Calculated properties

Crystal  Symmetry  System  Method  Result
alpha-Al2O3  R-3c  zirconium on the aluminum site next to zinc on the aluminum site, +1 charge state, S = 1/2, symmetry close to C1  PBEsol on HSE06 geometries  total spin population on the Al atoms -0.01 electrons; total spin population on the O atoms 0.96 electrons; total spin population on the Zn atoms 0.05 electrons; total spin population on the Zr atoms 0.00 electrons
wurtzite AlN  -  iridium on the aluminum site, +1 charge state, S = 1/2, symmetry close to C1  r2SCAN on HSE06 geometries  total spin population on the Al atoms 0.07 electrons; total spin population on the Ir atoms 0.55 electrons; total spin population on the N atoms 0.38 electrons